First-principles data

With HISS, we obtain for a (100) thin film of AgBaSb (about 7 Å thick (on the ordered crystal's own axes)) a calculated band gap of 0.00 eV.

With DFT-PBEsol, we obtain for SrSiO3 (010) in Pna21, no. 33 (11.3 Å film) a calculated band gap of 4.00 eV.

Calculations on Pb2CsF5 (100) in I4/mmm, no. 139 (7.1 Å film) with DFT-HSE06 (remark: doubtful: the cell's symmetry or starting geometry may have kept it from a lower structure) yield a calculated band gap of 3.41 eV.

With DFT-HSE06, we obtain for Co2N in Pnnm a calculated band gap of 0.00 eV.

With HISS, we obtain for CdHgSSe in Pmn21 a calculated band gap of 1.29 eV.

Calculations on CdBa2Sb2 in Cmc21, no. 36 with DFT-r2SCAN yield a calculated band gap of 0.81 eV.

Calculations on a (0001) thin film of Co4Fe (about 8 Å thick ({111} on the underlying cubic axes), with Pt for the outermost Co) with vdW-DF2 yield a calculated band gap of 0.00 eV.

Calculations on CuFeZr3 (100) in C2/m, no. 12 (11.8 Å film) with DFT-HSE06 yield a calculated band gap of 0.00 eV.